[r2SCAN meta-GGA] ZnCd5W2N8 (P1, triclinic): density = 7.735 g/cm³, mean distance to the nearest neighbour = 2.004 Å, lattice constant a = 5.692 Å, lattice constant b = 5.987 Å, lattice constant c = 6.975 Å, mean distance from Zn to its 4 nearest neighbours = 2.052 Å
[DFT (PBE)] Mo2WO9 (Cmmm, orthorhombic): density = 4.720 g/cm³, mean distance to the nearest neighbour = 1.911 Å, lattice constant a = 7.429 Å, lattice constant b = 12.89 Å, lattice constant c = 3.820 Å, mean distance from W to its 6 nearest neighbours = 1.914 Å
[PBE+D3(BJ)] Sn3Se4S2 (P-1, triclinic): density = 5.521 g/cm³, mean distance to the nearest neighbour = 2.647 Å, lattice constant a = 6.550 Å, lattice constant b = 6.550 Å, lattice constant c = 7.045 Å, mean distance from S to its 3 nearest neighbours = 2.600 Å
[DFT-LDA] PdPtGeSi (Cm, monoclinic): density = 11.08 g/cm³, mean distance to the nearest neighbour = 2.427 Å, lattice constant a = 12.03 Å, lattice constant b = 7.168 Å, lattice constant c = 5.593 Å, β of the conventional cell = 90.15 °
[DFT (PBEsol)] ZnCd3O4 (P-43m): density = 6.434 g/cm³, mean distance to the nearest neighbour = 2.062 Å, lattice constant a = 4.938 Å, mean distance from Zn to its 4 nearest neighbours = 1.981 Å, mean distance from Cd to its 4 nearest neighbours = 2.196 Å
[DFT (PBE)] MnFeAlGaF10 (Cm, monoclinic): density = 3.634 g/cm³, mean distance to the nearest neighbour = 1.876 Å, lattice constant a = 9.958 Å, lattice constant b = 3.713 Å, lattice constant c = 9.987 Å, β of the conventional cell = 100.4 °
[DFT (PBE)] Y2Sc3Al3N8 (Pmm2): density = 4.622 g/cm³, mean distance to the nearest neighbour = 2.163 Å, lattice constant a = 3.128 Å, lattice constant b = 4.610 Å, lattice constant c = 12.60 Å, mean distance from Al to its 6 nearest neighbours = 2.195 Å
[DFT (PBE)] TaVNb2O10 (P1): density = 4.962 g/cm³, mean distance to the nearest neighbour = 1.815 Å, lattice constant a = 5.514 Å, lattice constant b = 5.515 Å, lattice constant c = 6.640 Å, mean distance from Ta to its 6 nearest neighbours = 2.045 Å
[DFT (PBEsol)] Hf2PbSi3N8 (C2): density = 7.622 g/cm³, mean distance to the nearest neighbour = 1.807 Å, lattice constant a = 9.122 Å, lattice constant b = 7.629 Å, lattice constant c = 6.467 Å, β of the conventional cell = 132.6 °
[DFT (PBEsol)] CdAuP3 (C2/m, monoclinic): density = 6.747 g/cm³, mean distance to the nearest neighbour = 2.327 Å, lattice constant a = 6.270 Å, lattice constant b = 14.76 Å, lattice constant c = 4.848 Å, β of the conventional cell = 118.0 °
[r2SCAN meta-GGA] MgHg3Zn4S8 (R3m, rhombohedral): density = 5.343 g/cm³, mean distance to the nearest neighbour = 2.379 Å, lattice constant a = 7.905 Å, lattice constant c = 19.71 Å, mean distance from Hg to its 4 nearest neighbours = 2.532 Å, mean distance from Mg to its 4 nearest neighbours = 2.430 Å
[DFT (PBEsol)] HfTiV2O8 (P1): density = 5.952 g/cm³, mean distance to the nearest neighbour = 1.866 Å, lattice constant a = 4.614 Å, lattice constant b = 5.470 Å, lattice constant c = 5.509 Å, mean distance from Ti to its 6 nearest neighbours = 2.004 Å
[DFT (PBEsol)] K4NaCuSb2 (R-3m, rhombohedral): density = 2.974 g/cm³, mean distance to the nearest neighbour = 3.120 Å, lattice constant a = 5.842 Å, lattice constant c = 27.57 Å, mean distance from K to its 7 nearest neighbours = 3.574 Å, mean distance from Na to its 7 nearest neighbours = 3.636 Å
[DFT (PBEsol)] Sc4AlRu3 (Im-3m): density = 6.409 g/cm³, mean distance to the nearest neighbour = 2.779 Å, lattice constant a = 6.417 Å, mean distance from Ru to its 8 nearest neighbours = 2.779 Å, mean distance from Al to its 8 nearest neighbours = 2.779 Å
[DFT (PBE)] SnPbSi4Ge6 (C222, orthorhombic): density = 4.883 g/cm³, mean distance to the nearest neighbour = 2.490 Å, lattice constant a = 5.803 Å, lattice constant b = 17.65 Å, lattice constant c = 5.804 Å, mean distance from Sn to its 4 nearest neighbours = 2.636 Å
[DFT (PBE)] TaNb5W6 (Cm, monoclinic): density = 14.26 g/cm³, mean distance to the nearest neighbour = 2.762 Å, lattice constant a = 6.451 Å, lattice constant b = 9.186 Å, lattice constant c = 7.058 Å, β of the conventional cell = 103.2 °